Crystal & Symmetry & Case & Method & Remark & Result \\
\hline
wurtzite GaN & P63mc & Si on Ga's site next to a vacancy of Ga, charge -1, C1 symmetry, local vibrational mode: the 2nd highest of 6 found about its light atoms, mostly of atoms other than the defect's Si & r²SCAN & the defect has a further local mode, which wasn't calculated; may lie within the host's longitudinal optical band & harmonic vibrational frequency shift on substituting ³⁰Si for the defect's ²⁸Si -1.9 cm⁻¹ \\
zinc-blende InP & - & nearest-neighbor V$_{P}$–C$_{P}$ pair, charge +2, Cs symmetry, local vibrational mode: the highest of 3, mainly a stretch of In-C & r²SCAN & - & harmonic vibrational frequency shift on substituting ¹³C for the defect's ¹²C -21.7 cm⁻¹ \\
theta-Al$_2$O$_3$ & C2/m, #12 & nearest-neighbor H$_{i}$–Ga$_{Al}$ pair, charge +1, C1 symmetry, local vibrational mode: the 3rd highest of 3, a bend or wag of H across its bonds to O and O & r²SCAN & - & change in harmonic wavenumber upon deuteration at the defect's H site -386.3 cm⁻¹; ν(H)/ν(D) (harmonic, H → D at the defect) 1.372 \\
α-quartz GeO2 & P3121 & Al on Ge's site next to P on Ge's site, charge 0, C1 symmetry, local vibrational mode: the 4th highest of 12, mainly a stretch of O-P & r²SCAN & its lab check passed, but had no case like this; may lie within the host's longitudinal optical band & harmonic wavenumber shift Δν for ¹⁸O-for-¹⁶O substitution at one oxygen atom 1.56 Å from the defect's phosphorus -35.7 cm⁻¹ \\
zinc-blende GaP & F$\bar{4}$3m, #216 & nearest-neighbor Zn$_{Ga}$–N$_{P}$ pair, charge -1, C3v symmetry, local vibrational mode: the 2nd highest of 2 & r²SCAN & - & harmonic ¹⁴N → ¹⁵N isotope shift for the defect N atom -12.3 cm⁻¹ \\
4H-SiC & - & nearest-neighbor Sc$_{Si}$–B$_{Si}$ pair, 4H polytype, charge -1, Cs symmetry, local vibrational mode: the 4th highest of 4, mostly of atoms other than the defect's B, in a phonon gap & r²SCAN & its lab check passed, but had no case like this & ¹¹B→¹⁰B isotope shift of the harmonic frequency for the defect's B atom 2.2 cm⁻¹ \\
zinc-blende GaAs & F$\bar{4}$3m, #216 & nearest-neighbor O$_{As}$–O$_{As}$ pair, charge +2, C2v symmetry, local vibrational mode: the 3rd highest of 6, shared by the defect's O and O & r²SCAN & - & ¹⁶O → ¹⁸O isotope shift of the harmonic frequency (both defect O atoms substituted) -20.9 cm⁻¹ \\